DFT results

[DFT-PBEsol] Cd₂Zn₂S₃Se [P3m1, No. 156], uniaxial [11̄00] strain of +3.6%: average Poisson strain = -1.125 %
[DFT-r2SCAN] Ga₂NP [R3m, No. 160], lattice fixed to that of Al₂NP: electronic density of states near the Fermi level (within about 0.2 eV) = 0.060 states/eV per atom
[DFT-PBEsol] ordered Ta₀.₅Nb₀.₅O₂ [Cmmm, No. 65]: length of lattice vector a = 6.971 Å, lattice parameter b = 6.978 Å, c-axis lattice parameter = 2.878 Å, ρ_calc = 8.013 g/cc, mean nearest-neighbour distance = 2.013 Å
[DFT-PBEsol] AlB2-type VB2 [P6/mmm]: elastic-constant Debye temperature TD = 1157 K [experiment: Debye temperature = 693 K (calorimetric, low temperature, acoustic modes only convention, low-temperature heat capacity)]